First-principles data

short-circuited Pt(111)/wurtzite Al0.67Sc0.33N(0001)/Pt(111) capacitor, 8 cation planes thick, ordered alloy with zigzag chains of the rarer cation, fcc Pt strained to fit the film, abrupt single-domain model, polarized from bottom to top, with one added N atom in the layer of cation plane 5 from the bottom, one per 55 Å², neutral cell / PBEsol on r²SCAN+rVV10 geometries (remark: not checked against measurements) / defect formation energy of the additional N, from N2 at 0 K, without corrections 2.94 eV